Formula & Method & Result \\
\hline
Pm-3m TiRe(100) on a Pnma Nb2C(201) substrate & r2SCAN+rVV10 & work of separation (WoS) 6.60 J/m2; shortest nearest-neighbour distance across the interface 2.03 Å; work function of TiRe minus that of Nb2C 0.795 eV \\
Pt3Sn(111) on SnO2-terminated BaSnO3(001) & r2SCAN+rVV10 with HSE06 band edges & Schottky barrier Φ_n 0.548 eV \\